DFT results

Sc5Pd4Au intermetallic in P4/mmm, No. 123 by r²SCAN -> density of states at the Fermi level 0.67 per eV per atom
MnPtZnGa in I-4m2 by r²SCAN -> ε2^inter(3 eV) 16, ε2^inter(5 eV) 7.9
RuIr3O8 (ruthenium iridium oxide) in Immm, No. 71 by r²SCAN -> CIE 1976 lightness 52, a* coordinate in CIELAB color space 21, CIELAB b* 8, C*ab 22
Y8NiPd2 in C2/m by r²SCAN -> shortest Y–Pd distance 2.79 Å, shortest Y–Ni distance 2.89 Å
B7 Mg3 O13 S1 in I-4c2, No. 120 by r²SCAN -> m* of holes parallel to the (001) plane 14 m_0, effective mass of holes in the c direction 4.1 m_0
Mg2Rh3Sn2 intermetallic in R3m, No. 160 by r²SCAN -> ε2^inter(3 eV) 7.6, ε2^inter(5 eV) 7.2
Cs3SnSb3 in Cm by r2SCAN+rVV10 -> tin electric field gradient (Vzz) -15.3 ×10²¹ V/m², ηQ(Sn) 0.40
HfFe2SiC in Cmcm by r²SCAN -> calculated band gap including spin-orbit coupling 0.00 eV
BaMgAu2In in I-4m2 by r²SCAN -> shortest Au–In distance 2.82 Å, shortest Mg–Au distance 2.82 Å, shortest Ba–Au distance 3.52 Å
Ba2IrCu in Amm2 by r²SCAN -> real part of the relative permittivity at 633 nm 5.8, imaginary relative permittivity (2nk) at 633 nm 12
CsNaIn2I8 (cesium sodium indium iodide) in P-3, No. 147 by r2SCAN+rVV10 -> occupied I 5p band centre relative to the VBM -1.13 eV
Co2RhIr in P4mm by r²SCAN -> Bader partial charge averaged over Co sites 0.21 e, Bader partial charge averaged over Rh sites -0.12 e, Bader partial charge averaged over Ir sites -0.30 e
B4 Cr3 Si1 in Pmmm, No. 47 by r²SCAN (remark: metallic, and in good metals electrons carry most of the heat) -> K/μ 1.58, longitudinal sound velocity vL 9.45 km/s, transverse elastic wave velocity vt 5.54 km/s, mean sound speed 6.14 km/s, Debye characteristic temperature 901 K, κph,min 2.8 W m⁻¹ K⁻¹
K6Mg2O5 (potassium magnesium oxide) in C2/m, No. 12 by HSE06 -> calculated band-gap energy 3.10 eV
Pd4Au4Bi intermetallic in I4/mmm, No. 139 by r²SCAN -> B0 149 GPa
LiHfSbS4 in Imma by r²SCAN -> shortest Li–S distance 2.46 Å, shortest Hf–S distance 2.53 Å, shortest Sb–S distance 2.71 Å
RbKGeSeS2 in C2/m by r2SCAN+rVV10 -> stiffness coefficient c11 37.7 GPa, stiffness coefficient c12 5.5 GPa, stiffness coefficient c13 15.5 GPa, stiffness coefficient c22 47.2 GPa, stiffness coefficient c23 5.8 GPa, stiffness coefficient c33 40.8 GPa
Mn1 P2 S6 in C2, No. 5 by r2SCAN+rVV10 -> energy above the convex hull 40 meV/atom, cohesive energy (E_coh) 3.64 eV/atom, mass density 2.73 g cm⁻³
Cd2GeSiP4 in I-4 by r²SCAN -> effective mass of conduction electrons within the a–b plane 0.32 m_0, me*[001] 0.31 m_0
La2Ni4CuGe3 (lanthanum nickel copper germanide) in P-4m2, No. 115 by r²SCAN -> ε2^inter(3 eV) 10, ε2^inter(5 eV) 7.2
Y3Ir2Si (yttrium iridium silicide) in Pnma, No. 62 by r²SCAN -> mean atomic volume 22.4 Å³ per atom
LiVMoO6 (lithium vanadium molybdenum oxide) in Cm, No. 8 by HSE06 -> calculated direct band gap 4.21 eV, calculated band gap including spin-orbit coupling 4.16 eV
Fe1 Ge1 Si30 in P1, No. 1 by r²SCAN -> Bader partial charge averaged over Fe sites -0.35 e, Bader partial charge averaged over Ge sites -0.40 e, Bader partial charge averaged over Si sites 0.02 e
Ba6Rh2AsI3 in C2/m by r2SCAN + SOC -> spin splitting of the valence band 0.00 meV, k-linear spin-splitting coefficient of the valence band 0.00 eV Å, conduction-band spin splitting Δc 0.00 meV, SOC-induced spin-splitting parameter α (conduction band) 0.00 eV Å
HfCo2Ga5 intermetallic in I4/mmm, No. 139 by r²SCAN -> intraband plasma frequency 3.71 eV, rms electron group velocity at EF 4.66 ×10⁵ m/s, ρ·λ 18.0 ×10⁻¹⁶ Ω m², lowest free-carrier plasma energy 2.97 eV, plasma frequency along the direction where it is highest 4.03 eV, product of bulk resistivity and mean free path (ρ0λ) along the optimal axis 15.1 ×10⁻¹⁶ Ω m²
Sc3Mg3IrGe2 (scandium magnesium iridium germanide) in P-62m, No. 189 by r²SCAN -> stiffness coefficient c11 149 GPa, stiffness coefficient c12 53.7 GPa, stiffness coefficient c13 58.3 GPa, stiffness coefficient c33 144 GPa, stiffness coefficient c44 72.4 GPa
C14H18N4Se2 in P-1, No. 2 by HSE06 -> calculated direct band gap 3.49 eV, calculated band gap including spin-orbit coupling 3.49 eV
Cs2P2S6 in Immm by r2SCAN+rVV10 -> shear modulus G 6.8 GPa, tensile modulus 17.2 GPa, Poisson's ratio 0.26, mass density 2.94 g cm⁻³, bulk modulus −V(∂P/∂V) 11.7 GPa, universal anisotropy index A^U 1.2
YScNi2 intermetallic in Amm2, No. 38 by r²SCAN -> 4d orbital population per Y atom (occupied states) 2.3, normalized first moment of the occupied Y 4d projected density of states about EF -2.11 eV, 3d orbital population per Sc atom (occupied states) 1.8, normalized first moment of the occupied Sc 3d projected density of states about EF -1.83 eV, 3d orbital population per Ni atom (occupied states) 8.9, normalized first moment of the occupied Ni 3d projected density of states about EF -1.92 eV
Cu3Ga in Pm-3m by r²SCAN -> small-sphere absorption in water over the 400–700 nm range 24 μm²/μm³, small-sphere absorption in water over the 700–1350 nm range 2.1 μm²/μm³
Sc5Co2Sn intermetallic in I4/mcm, No. 140 by r²SCAN -> Co–Co nearest-neighbor distance 2.21 Å, shortest Sc–Co distance 2.73 Å, shortest Sc–Sn distance 3.02 Å
Ni13Ga9 in C2/m by r²SCAN -> ħω_p (intraband, unscreened) 3.14 eV, smallest principal value of unscreened ħω_p 2.52 eV, lowest plasmon excitation energy 14.99 eV, negative of the ratio of the real to the imaginary part of the permittivity at 633 nm 0.58, solar absorptance αs (opaque) 39 %, visible light transmittance of a 10 nm film 38 %